Computed values

[r2SCAN] (010) Na2ZnS2 surface (#72), terminated by Na over S: tensile surface stress averaged over directions = 0.6 N/m
[r2SCAN] (001) HfAu4Zn surface (#12), terminated by a half layer of Zn over Au: tensile surface stress averaged over directions = 0.9 N/m
[r2SCAN] MgAu5Ga (P4/mmm), (112) surface, ending in 2 Au over MgAuGa: tensile surface stress averaged over directions = 2.3 N/m
[r2SCAN] (101) SrZnPF surface (#129), terminated by Sr over ZnF: tensile surface stress averaged over directions = 0.3 N/m
[r2SCAN] (100) CsB9H14 surface (#2), terminated by H (out of BH) over 2 H (out of B2H5), a half layer of H, a half layer of H, B2H3 (out of B2H5), B, B (out of BH) and BH: tensile surface stress averaged over directions = 0.1 N/m
[r2SCAN] (001) ZrFeP surface (#62), terminated by Fe over P: tensile surface stress averaged over directions = 0.9 N/m
[r2SCAN] (0001) Ni3Sn-type Ti3In surface, terminated by Ti3In over Ti3In: tensile surface stress averaged over directions = 1.4 N/m
[r2SCAN] (10-1) Ti5MoC6 surface (#12), terminated by Ti5MoC6 over Ti5MoC6: tensile surface stress averaged over directions = 3.4 N/m
[r2SCAN+rVV10] LaTe2 (P4/nmm), (001) surface, ending in Te over La: tensile surface stress averaged over directions = 1.7 N/m
[r2SCAN] (010) Cs5Cd2Tl11 surface (#38), terminated by a half layer of Cs over a half layer of Cs and 2 Tl: tensile surface stress averaged over directions = 0.2 N/m
[r2SCAN] (10-10) CaZnOS surface (#186), terminated by a half layer of Zn2O2 over CaS: tensile surface stress averaged over directions = 0.6 N/m
[r2SCAN] (100) LaPdGa surface (#62), terminated by Pd over Ga: tensile surface stress averaged over directions = 0.5 N/m
[r2SCAN] (01-18) Ti4CN3 surface (#166), terminated by Ti4CN3 over Ti4CN3: tensile surface stress averaged over directions = 4.0 N/m
[r2SCAN] (010) Zr4CuSi4 surface (#12), terminated by Zr4CuSi4 over Zr4CuSi4: tensile surface stress averaged over directions = 1.6 N/m
[r2SCAN] (10-10) 6H-perovskite Ba3FeIr2O9 surface, terminated by a half layer of Ba2Fe2 over O: tensile surface stress averaged over directions = 0.3 N/m
[r2SCAN+rVV10] (10-10) CaAs surface (#189), terminated by Ca over 2 As, Ca and Ca2As2: tensile surface stress averaged over directions = -0.7 N/m
[r2SCAN+rVV10] (010) Ba3ScBi3 surface (#14), terminated by Bi over Ba, a half layer of Ba, a half layer of Ba and ScBi2: tensile surface stress averaged over directions = 0.1 N/m
[r2SCAN] (101) Zn2NiO4 surface (#74), terminated by a half layer of Zn over Zn and 4 O: tensile surface stress averaged over directions = -0.8 N/m
[r2SCAN] (103) ThCr2Si2-type TbIr2Si2 surface, terminated by Ir over Si: tensile surface stress averaged over directions = 0.1 N/m
[r2SCAN+rVV10] (101) orthorhombic GeS surface, terminated by a half layer of Ge over Ge and S: tensile surface stress averaged over directions = 0.8 N/m
[r2SCAN] (10-11) Zr4O surface (#148), terminated by a half layer of O over Zr, Zr, Zr and O: tensile surface stress averaged over directions = 1.6 N/m
[r2SCAN] (01-11) ordered AgIn0.5Ga0.5O2 surface (#164), terminated by a half layer of Ga over O: tensile surface stress averaged over directions = -0.2 N/m
[r2SCAN] (100) VNiP surface (#62), terminated by V over Ni: tensile surface stress averaged over directions = -0.7 N/m
[r2SCAN] (011) RbSb2(PO4)(SO4)2 surface (#2), terminated by Rb over O: tensile surface stress averaged over directions = -0.2 N/m
[r2SCAN] (10-10) Mg2InN surface (#194), terminated by In (out of Mg2In) over 2 Mg (out of Mg2In) and 2 N: tensile surface stress averaged over directions = 0.9 N/m
[r2SCAN] (112) Fe2CoAl surface (#71), terminated by Fe2CoAl over Fe2CoAl: tensile surface stress averaged over directions = 1.7 N/m
[r2SCAN+rVV10] (001) CsTbSiS4 surface (#19), terminated by Cs over S (remark: 4f levels left out): tensile surface stress averaged over directions = 0.1 N/m
[r2SCAN] (101) Y2NbRu2 surface (#71), terminated by a half layer of Nb over Y: tensile surface stress averaged over directions = 2.0 N/m
[r2SCAN] Fe2MnGe (P4/mmm), (111) surface, ending in Fe2MnGe over Fe2MnGe: tensile surface stress averaged over directions = 1.4 N/m
[r2SCAN+U] (100) Fe10O11 surface (#2), terminated by O over Fe and FeO: tensile surface stress averaged over directions = 0.9 N/m
[r2SCAN+rVV10] C11H18CdO10 (P-1), (101) surface, ending in H (out of CdC11H5O5) over half a plane of H, O, 2 H, 2 H, half a plane of H, 2 O, CdC11H4O5 (out of CdC11H5O5) and 3 H: tensile surface stress averaged over directions = 0.1 N/m
[r2SCAN] (110) Ce3Ga surface (#221), terminated by a half layer of Ce over CeGa: tensile surface stress averaged over directions = 1.8 N/m